DFT results

- NbAl3 in I4/mmm, tetragonal, D0₂₂, shear (001)/[010], all other stress components relaxed: r²SCAN (remark: past the first instability in r2SCAN) interatomic distance of the most elongated Nb-Al neighbor pair at 24.5% applied shear strain 3.406 Å, interatomic distance of the most elongated Nb-Al neighbor pair at 28% applied shear strain 3.503 Å, interatomic distance of the most elongated Nb-Al neighbor pair at 31.5% applied shear strain 3.604 Å, interatomic distance of the most elongated Nb-Al neighbor pair at 35% applied shear strain 3.708 Å, interatomic distance of the most elongated Nb-Al neighbor pair at 38.5% applied shear strain 3.821 Å